Calculated properties

Sb2SeS2, nanosheet; DFT-r2SCAN; ionization energy: 5.43 eV
AgSb2BiSe6, sheet; DFT-PBEsol (remark: doubtful); ionization energy: 5.28 eV
Sn3TiSe8, nanosheet; r2SCAN+D3(BJ); ionization energy: 6.05 eV
LaI3, sheet; PBEsol+SOC; ionization energy: 5.71 eV